Calculated properties

## Cs2KRbTe6 (Cm)
TPSSh results
remark: doubtful: it includes the strain energy of another functional's geometry
mixing energy relative to CsRbTe3 and CsKTe3 in the Cmc21 structure: 0.551 meV per atom